With r²SCAN, we obtain for tetragonal Pt2Si (I4/mmm, No. 139) (under uniaxial tension along [001], all other stress components relaxed) (remark: past the first instability in r2SCAN) a true tensile stress (at 32.5% tensile strain) of 34.5 GPa, a true tensile stress (at 35% tensile strain) of 35.0 GPa, a true tensile stress (at 37.5% tensile strain) of 35.2 GPa, a true tensile stress (at 40% tensile strain) of 35.3 GPa, a true tensile stress (at 42.5% tensile strain) of 35.2 GPa and a true tensile stress (at 45% tensile strain) of 34.9 GPa.

With r²SCAN, we obtain for an ordered alloy with Nb substituting for 1 of 16 Ru atoms in Ru (P6_3/mmc, No. 194) (charge-neutral Ru15Nb cell with P-6m2 symmetry, under [0001] uniaxial tensile stress, remaining stresses zero) a true tensile stress (at 11.1% tensile strain) of 39.4 GPa, a true tensile stress (at 12.5% tensile strain) of 38.5 GPa and a true tensile stress (at 15% tensile strain) of 37.1 GPa.

Calculations on tetragonal SnO2 (P4_2/mnm, No. 136) (rutile-type, pulled along [001] with all other stress components at zero) with r²SCAN yield a true tensile stress (at 1% tensile strain) of 3.21 GPa, a true tensile stress (at 2.5% tensile strain) of 7.60 GPa, a true tensile stress (at 5% tensile strain) of 14.1 GPa, a true tensile stress (at 7.5% tensile strain) of 19.6 GPa, a true tensile stress (at 10% tensile strain) of 24.1 GPa and a true tensile stress (at 12.5% tensile strain) of 27.7 GPa.

Calculations on cubic CaO (Fm-3m, No. 225) (under uniaxial tension along [110], all other stress components relaxed) with RPBE (remark: past the first instability in r2SCAN) yield a true tensile stress (at 17.5% tensile strain) of 17.1 GPa, a true tensile stress (at 20% tensile strain) of 18.0 GPa, a true tensile stress (at 22.5% tensile strain) of 18.5 GPa, a true tensile stress (at 25% tensile strain) of 18.7 GPa, a true tensile stress (at 27.5% tensile strain) of 18.8 GPa and a true tensile stress (at 30% tensile strain) of 18.6 GPa.

With r²SCAN, we obtain for hexagonal TiB2 (P6/mmm, No. 191) (AlB2 structure, under uniaxial tensile stress along [0001]) a true tensile stress (at 15% tensile strain) of 47.9 GPa, a true tensile stress (at 17.5% tensile strain) of 52.3 GPa, a true tensile stress (at 20% tensile strain) of 55.7 GPa, a true tensile stress (at 22.5% tensile strain) of 58.5 GPa and a true tensile stress (at 25% tensile strain) of 60.7 GPa.

With GGA-PBEsol, we obtain for cubic CeO2 (Fm-3m, No. 225) (cubic fluorite phase, [100] tensile loading, zero lateral and shear stresses) (remark: past the first instability in r2SCAN) a true tensile stress (at 22.5% tensile strain) of 55.3 GPa, a true tensile stress (at 25% tensile strain) of 59.5 GPa, a true tensile stress (at 27.5% tensile strain) of 63.3 GPa, a true tensile stress (at 30% tensile strain) of 66.6 GPa, a true tensile stress (at 32.5% tensile strain) of 69.4 GPa and a true tensile stress (at 35% tensile strain) of 71.6 GPa.

Calculations on tetragonal IrO2 (P4_2/mnm, No. 136) (rutile-type, pulled along [001] with all other stress components at zero) with GGA-PBEsol (remark: past the first instability in r2SCAN) yield a true tensile stress (at 15% tensile strain) of 58.7 GPa, a true tensile stress (at 17.5% tensile strain) of 59.2 GPa and a true tensile stress (at 20% tensile strain) of 57.9 GPa.

Calculations on cubic Ni (Fm-3m, No. 225) (under uniaxial tension along [111], all other stress components relaxed) with GGA-PBEsol (remark: past the first instability in PBEsol) yield a true tensile stress (at 30% tensile strain) of 38.0 GPa.

Calculations on tetragonal BaTiO3 (P4mm, No. 99) (tetragonal perovskite, [101] uniaxial tensile stress, remaining stresses relaxed to zero) with GGA-PBEsol (remark: in r2SCAN the structure is unstable, or nearly so, even before it's strained) yield a true tensile stress (at 1% tensile strain) of 1.04 GPa, a true tensile stress (at 1.75% tensile strain) of 2.25 GPa, a true tensile stress (at 2.5% tensile strain) of 3.30 GPa, a true tensile stress (at 5% tensile strain) of 6.00 GPa, a true tensile stress (at 7.5% tensile strain) of 7.75 GPa and a true tensile stress (at 8.8% tensile strain) of 8.41 GPa.

With RPBE, we obtain for VAl3 (I4/mmm) (D022 structure, in tension along [110], other stresses relaxed) a true tensile stress (at 15% tensile strain) of 20.9 GPa, a true tensile stress (at 17.5% tensile strain) of 21.5 GPa, a true tensile stress (at 20% tensile strain) of 21.3 GPa and a true tensile stress (at 22.5% tensile strain) of 19.9 GPa.

Calculations on cubic NbN (Fm-3m, No. 225) (under uniaxial tension along [210], all other stress components relaxed) with r²SCAN (remark: in r2SCAN the structure is unstable, or nearly so, even before it's strained) yield a true tensile stress (at 6.9% tensile strain) of 14.0 GPa and a true tensile stress (at 7.5% tensile strain) of 11.2 GPa.

Calculations on rhombohedral GeTe (R3m, No. 160) (polar rhombohedral phase, uniaxial tensile stress along [2-1-13], lateral stresses relaxed) with r²SCAN yield a true tensile stress (at 1% tensile strain) of 0.27 GPa, a true tensile stress (at 2.5% tensile strain) of 0.61 GPa, a true tensile stress (at 5% tensile strain) of 0.98 GPa, a true tensile stress (at 7.5% tensile strain) of 1.22 GPa, a true tensile stress (at 8.8% tensile strain) of 1.28 GPa and a true tensile stress (at 9.4% tensile strain) of 1.30 GPa.